Calculated properties

Crystal	Symmetry	Case	Method	Remark	Result
otherwise H-covered Si(001)-2×1, with its top layer of Ge	-	reaction B(C2H5)2* → BH(C2H5)* + C2H4(g) (β-hydride elimination; the group's β H atom goes to the B atom that bore the alkyl) at the two atoms of one dimer (Ge-B(C2H5)2 and Ge-H), 2.36 nm² cell	RPBE//r²SCAN+rVV10	not checked against measurements; no saddle was found	activation energy E_a 1.14 eV
HfZrO4	Pc	La on Hf's site next to N on O's site, an ordered alloy, in its lowest form at each charge	r2SCAN meta-GGA	not checked against measurements	lowest principal elastic dipole moment at charge 0 (positive sign: defect expands the lattice) 13.6 eV; P_2 (q = 0), elastic dipole tensor eigenvalue with P_1 ≤ P_2 ≤ P_3 (positive for expansion) 16.3 eV; P_1 in the 0 charge state (elastic dipole principal values ordered P_1 ≥ P_2 ≥ P_3, positive for dilatation of the crystal) 28.7 eV
reaction Rh(EtCp)(cod)* → Rh(cyclo[CCH2CH2CHCHCH2CH2CH])(EtCp)* + H* on Rh(211) precovered with 11.2 H per nm²	-	1.78 nm² cell, cod: 1,5-cyclooctadiene	harmonic transition-state theory on optB88-vdW//rev-vdW-DF2	the same calculation in rev-vdW-DF2 missed its lab check on clean surfaces' barriers; the barrier may be too high, as the path starts above the reactants' lowest state; may be too fast, as any rise to the separated fragments isn't counted	base-10 logarithm of the reaction probability per incident gas molecule at 300 °C, if not blocked by the layer 0.0
reaction Cu(acac)2* + H* → Cu(acac)* + Hacac* on Al-terminated θ-CuAl2(001) precovered with 16.4 H per nm²	-	1.83 nm² cell, Hacac: acetylacetone (enol), acac: acetylacetonate	harmonic transition-state theory on rev-vdW-DF2	this method missed its lab check on clean surfaces' barriers; the surface itself rearranges; the layer rearranges into a higher form than its reference, and a lower one may exist; may include a further rebuilding of the surface; only an estimate, as no saddle converged; may be too fast, as any rise to the separated fragments isn't counted; further bonds break past the saddle	common logarithm of the rate constant of the forward reaction in s⁻¹ per site, at 200 °C and unit coverages -6.5; common logarithm of the rate constant of the forward reaction in s⁻¹ per site, at 300 °C and unit coverages -3.0; common logarithm of the rate constant of the forward reaction in s⁻¹ per site, at 400 °C and unit coverages -0.5
4H-silicon carbide	-	nearest-neighbor Al_Si–O_C pair, 4H polytype, charge +1, on the Si site with 4 C at 1.88 to 1.89 Å and the C site with 4 Si at 1.88 to 1.90 Å, atom: C with 3 Si at 1.84 to 1.87 Å and 1 Al at 1.94 Å, 1.9 Å from the defect	HSE06 ΔSCF on r²SCAN geometries	such values missed their lab check	C 1s binding energy shift with respect to the corresponding site in the pristine bulk -0.19 eV; C 1s XPS chemical shift vs. the mean of all carbon sites in the defect-free crystal -0.21 eV
(-111) surface of monoclinic HfO2, hydroxylated with 2.3 terminal and 2.3 bridging OH per nm²	-	reaction O-H* + GaMe3 → O-GaMe2* + CH4 (first ligand exchange), computational cell spanning 1.31 nm^2	r²SCAN+rVV10	-	vacuum-referenced highest occupied level of the unreacted slab -7.02 eV; energy of the slab's lowest unoccupied state relative to the vacuum level before reaction -2.18 eV
tetragonal BTO	-	Be_Ba defect	HSE06 hybrid DFT	the perfect host is probably unstable at 0 K; this charge state isn't settled	minimum Be–O interatomic distance in charge state +2 1.53 angstrom; off-center displacement of Be (charge state +2) 1.49 angstrom; minimum Be–O interatomic distance in charge state 0 1.72 angstrom; off-center displacement of Be (charge state 0) 1.60 angstrom
Ru(acac)2(CO)2 adsorbed on Al-terminated RuAl(100) precovered with 4.3 C2H5 per nm²	-	1.61 nm² cell, acac: acetylacetonate	r²SCAN+rVV10//rev-vdW-DF2	the same calculation in rev-vdW-DF2 missed its lab check on clean surfaces; it binds differently on the clean surface	adsorption energy penalty vs. the clean surface (positive = weaker binding) 2.70 eV
α-quartz SiO2(0001) with 9.7 geminal silanols per nm²	-	etch step (*O)SiF3 + HCl(g) + NH3(g) → *OH + NH3(g) + SiClF3(g) (HCl breaking the last Si-O back bond, with NH3 as the proton's relay; once the site has reacted with 1 HF), 1.44 nm² cell	HSE06-D3(BJ)//r²SCAN+rVV10 with a CCSD(T) cluster correction	r2SCAN+rVV10 missed its lab check on barriers; a barrierless path may exist; a higher saddle may lie on the way; a proton is already shared or passed in the adsorbed state; the saddle covers only a later part of the step	ΔE‡ relative to the adsorbed reactants 1.72 eV; overall activation energy (maximum energy rise from any state to any later state, desorption included) 1.72 eV
neutral hydrolysis of the Si-O bond of Si(CH2NH2)(OH)2-OSiH3 in water (cluster model of a low-k film or silane monolayer)	-	associative mechanism, in pure water, 3 extra water molecules treated explicitly	r²SCAN-D4/SMD//B3LYP-D4	this method missed its lab check	Gibbs free energy of association of the separated reactants into the reactant complex at 25 °C -14.3 kJ/mol; free energy of TS1 (Si–O formation with H transfer) relative to the isolated reactants at 25 °C 38.2 kJ/mol; Gibbs free energy of the intermediate (adduct) relative to the separated reactants at 25 °C 4.5 kJ/mol; ΔG_TS2 relative to the free reactants (Si-O breaking, T = 25 °C) 28.7 kJ/mol; free energy of the product complex with respect to the isolated reactants at 25 °C -15.7 kJ/mol
thermal ALD of CoSi2 on Co/Si-terminated CoSi2(110) from CoH(PF3)4, then SiCl4, then H2	-	doses: 10 Pa for 2 s then 100 Pa for 10 s then 100 Pa for 10 s, with 5 s purges	a mean-field microkinetic model on optB88-vdW//rev-vdW-DF2 (worse than guessing on published processes)	this model missed its lab check; growth from the precursor alone may be false; some by-products' volatility is assumed; no growth of CoSi2; that may be false, as this functional puts deposition too far uphill	net Co atom uptake per ALD cycle at 100 °C 0.00 atoms/nm²; net Si atom uptake per ALD cycle at 100 °C 0.00 atoms/nm²; net Co atom uptake per ALD cycle at 200 °C 0.00 atoms/nm²; net Si atom uptake per ALD cycle at 200 °C 0.026 atoms/nm²
germanium (Ge)	-	nearest-neighbor As_Ge–P_Ge pair, spin-polarized, total moment 0 μB at charge state +2 and 1 μB at charge state +1	HISS	the pair isn't bound at some charges; from an extrapolated curve; such barriers missed their lab check, and real ones can be far lower	ΔE_b for electron capture, q = +2 (classical, from potential energy curves along the configuration coordinate) 0.21 eV; electron capture barrier from Marcus theory (initial charge state +2) 0.07 eV; Marcus barrier for hole capture in charge state +1 0.00 eV
MoS2	-	recoiling S atom, 2H polytype, bonded to 3 Mo, 150-atom cell at 0 K, at r2SCAN+rVV10's lattice, kicked along [-0.18 -0.82 1 0.12], 50° from pointing at a bonded neighbour, on a line that passes 0.8 Å from the Mo atom 3.9 Å ahead	r²SCAN molecular dynamics	-	max. KE of any other atom (E_PKA = 22.6 eV) 3.1 eV; max. KE of any other atom (E_PKA = 24.8 eV) 3.5 eV
H3PO4-assisted hydrolysis of the Si–N bond of SiF2-NH in the SiF2NH(SiH2NH) ring (a silicon nitride cluster model) in aqueous solution	-	1 M etchant, 3 more waters treated explicitly, associative channel	LC-ωPBE-D3(BJ)/SMD//B3LYP-D4	this method missed its lab check	free energy of the product complex with respect to the isolated reactants at 25 °C -107.7 kJ/mol
amorphous phase of In-Ga-Zn-O with 1:3:2 cation stoichiometry	-	O atom (bonded to 2 In and 2 Zn; 2.60 Å from the defect) at interstitial H (charge +1; as a hydroxyl; nearest metals Ga at 2.4 Å, In at 2.5 Å, In at 2.5 Å, Zn at 2.7 Å and Ga at 2.9 Å)	r2SCAN meta-GGA	such values missed their lab check; a learned potential made the glass	C_Q(¹⁷O) 2.16 MHz; η_Q 0.39
tantalum hemicarbide (Ta2C)	P-3m1	oxygen trapped by the tantalum vacancy, O with 5 Ta and 1 C neighbors, host C shifted to off-lattice positions	RPBE on rescaled r²SCAN geometries	not checked against measurements	binding energy of interstitial oxygen to the vacancy excluding ZPE (positive for attraction) 1.50 eV; E_b(O–vacancy) for interstitial O (positive = bound, incl. r²SCAN ZPE) 1.54 eV
bare Al(111)	-	C atom (in C8H13Pt; bonded to H, 2 C and Pt; one of 4 alike) of the adsorbed product of the step Pt(MeCp)Me3 → Pt(MeCp)Me2* + Me*, coverage 0.91 per nm²	RPBE ΔSCF on r²SCAN+rVV10 geometries	not checked against measurements; the product may have lower forms	core-level C 1s binding-energy shift (relative to C bonded to H, 2 C and Pt in gaseous Pt(MeCp)Me3, C-C 1.43 Å, C-Pt 2.33 Å, after adding the adsorbate-free surface's work function) -1.50 eV
amorphous phase of In-Ga-Zn-O with 2:1:3 cation stoichiometry	-	O atom (bonded to 3 In and 1 Zn at 1.99 to 2.21 Å) (the lower in coupling of 2 such), quenched structure 5, no defects	LAK on r²SCAN geometries	such values missed their lab check; a learned potential made the glass	C_Q(¹⁷O) -2.79 MHz
wurtzite GaN	P63mc	Mn on Ga's site next to Sn on Ga's site, charge +1, spin 2, about C1 symmetry, nucleus: Ga with 4 N at 1.94 to 1.95 Å, 3.12 Å from the atom with the most spin, mean of 2 alike	r²SCAN on HSE06 geometries	the isotropic part lacks core polarization; in a test radical the isotropic part was over 25% off the all-electron value	Fermi contact term for ⁶⁹Ga 16.8 MHz; axial hyperfine coupling constant b of ⁶⁹Ga (with A∥ = a + 2b) 1.00 MHz
gas-phase abstraction pathway from Al(CH3)3 + O to Al(CH2)(CH3)2 + OH	-	-	transition-state theory with Eckart tunneling on ωB97M-V//ωB97X-D3(BJ)	in ωB97M-V at 300 °C it's limited by collisions, so only an upper bound; overstated, as the saddle lies below the reactants; the pair may be trapped as a complex	common logarithm of the high-pressure limiting rate coefficient in cm³ molecule⁻¹ s⁻¹ at 100 °C -9.2; common logarithm of the high-pressure limiting rate coefficient in cm³ molecule⁻¹ s⁻¹ at 200 °C -9.2; common logarithm of the high-pressure limiting rate coefficient in cm³ molecule⁻¹ s⁻¹ at 300 °C -9.1; common logarithm of the high-pressure limiting rate coefficient in cm³ molecule⁻¹ s⁻¹ at 400 °C -9.1
O vacancy near the interface of amorphous SiO2 on one-layer MoS2	-	z = 7.3 Å into a-SiO2 (z = 0 at interface 2), bonding neighbors: 2 Si	HISS	one site in one model; one charge is only metastable; the same calculation in HSE06 missed its lab check	energy separation from the monolayer MoS2 VBM up to the (+1/0) transition level -1.00 eV
SiO2 on Ge(001)	-	O atom (bonded to 1 P at 1.61 Å and 1 Si at 1.64 Å with an angle of 140°; bonded to the added P; 0.8 Å into the amorphous SiO2 from the interface) at a Ge dangling bond (backed by two Ge and one O) with P in place of the Ge (charge 0; 0.6 Å into the Ge from the interface) in a stack	r²SCAN ΔSCF on HSE06 geometries	atoms' shifts narrowly missed their lab check; one small model of the interface	ΔE_B(O 1s) referenced to the average line position inside the a-SiO2 layer without the defect -0.40 eV
O vacancy near the interface between monoclinic ZrO2(001) and amorphous SiO2, ZrO2 on top	-	0.2 Å into the monoclinic ZrO2 from interface 1, total charge 0, reaction: the O vacancy + H2 → 2 H on its cations	RPBE + transition-state theory with a kT/h prefactor	one path at one site in one model; not checked against measurements	log10 k_f (k_f in s⁻¹, ZPE-corrected) at 125 °C 0.5; log10 k_f (k_f in s⁻¹, ZPE-corrected) at 400 °C 5.8; base-10 logarithm of the reverse rate constant (s⁻¹) including zero-point energy at 125 °C -3.8; base-10 logarithm of the reverse rate constant (s⁻¹) including zero-point energy at 400 °C 3.2
an extra Ta atom in amorphous Si2N2O	-	charge 0, mean over cells	r2SCAN meta-GGA	a learned potential made the glass; the guest binds to a flaw of the glass in some cells	total spin moment at the initial state (IS) of the hop 1 μB; first-neighbor distance of Ta at the starting point of the migration path 2.00 angstrom; initial-state strain energy of the glass matrix for migration 8.69 eV
amorphous phase of In-Ga-Zn-O with 1:1:2 cation stoichiometry	-	O atom (bonded to 4 Zn at 1.92 to 2.02 Å), quenched structure 7, no defects	r²SCAN with semicore states	such values missed their lab check; a learned potential made the glass	C_Q(¹⁷O) -2.09 MHz
w-GaN:Lu with Lu at 33.3% of cation sites	-	(0001) film, +3% biaxial strain, Ga32Lu16N48 SQS cell, homogeneous polarization switching via the h-BN-like structure	DFT-LDA	not checked against measurements	polarization reversal barrier 199.3 meV per formula unit; end-point energy difference of the switching path (final minus initial) at fixed dopant arrangement 1.2 meV per formula unit; P_s = ΔP/2 along the c axis 96.4 μC/cm2
β-Si3N4(0001) with 6.0 NH2 and 6.0 NH per nm²	-	band of the Si-N stretch of NH bonded to Hf and Si (one mode per cell) at the reacting site after the step N-H* + Hf(NMe2)4 → N-Hf(NMe2)3* + HNMe2, 1.5 nm² cell	rev-vdW-DF2	not checked against measurements; the product may have lower forms	infrared band strength per cell for out-of-plane polarisation 29 km/mol
Zn3MgSe4	P-43m	Rh_Zn defect, ordered phase of the alloy	r²SCAN with HSE06 band edges	less sure for a partly filled d or f shell; a charge may not be stable; the host's gap may be too narrow	E(2+/+) - E_VBM 0.18 eV; E_CBM - E(2+/+) 2.46 eV
cubic Sc2O3	Ia-3	interstitial H, net spin 0 μB at charge +1 and 1 μB at charge 0	DD-r²SCAN	one charge is never the lowest (negative U)	E(+/0) - E_VBM 5.84 eV; E_CBM - E(+/0) 0.87 eV
wurtzite-structured AlN(0001) thin film with ruthenium (0001) top and bottom electrodes shorted together	-	8 cation planes thick, hcp Ru strained to fit the film, abrupt single-domain model, with 1 N added for each outermost cation at its top interface, polarized toward the top interface	RPBE on r²SCAN+rVV10 geometries	not checked against measurements	normal component of the electric field within the film (negative if directed against the polarisation) 0.6 MV/cm
cubic boron arsenide	-	Cr_B defect, spin-polarized, total moment 2 μB at charge state +1 and 3 μB at charge state 0	HSE06 hybrid DFT	may be a broken-symmetry spin state; from an extrapolated curve; such barriers missed their lab check, and real ones can be far lower	classical h⁺ capture barrier (CCD curve crossing, q_initial = 0) 0.02 eV
Ga-Zn-O in the amorphous phase (Ga:Zn at. ratio 1:1)	-	O atom (bonded to 1 Ga and 2 Zn; 2.67 Å from the defect) at an O vacancy holding one H (charge -1; as H on metal; the missing O was bonded to 1 Ga and 2 Zn; nearest metals Zn at 1.5 Å, Zn at 2.1 Å, Ga at 2.7 Å, Ga at 2.9 Å and Ga at 3.4 Å)	LAK on r²SCAN geometries	such values missed their lab check; a learned potential made the glass; metals trap two of the electrons	C_Q(¹⁷O) 4.66 MHz